formula & symmetry & case & method & minimum optical phonon frequency ω_min at the Γ point (imaginary modes negative) [cm^-1] \\
\hline
dhcp Al & P63/mmc & +3% biaxial strain in the (0001) plane, other dimensions held & PBEsol & 78.63 \\